Within RPBE//r2SCAN+rVV10, the reaction Al* + TMEDA(g) → Al(TMEDA)* (TMEDA = tetramethylethylenediamine) at a top Al atom (originally bonded to 3 F and 3 O) on fluorinated α-Al2O3(0001), θ(F) = 10.2 nm⁻² (for a reconstructed variant of the surface, lateral cell area 1.37 nm²) (remark: not checked against measurements; the surface has many rebuilt forms, and lower ones may exist) is found to have a reaction energy for uptake of the ligand of -0.20 eV.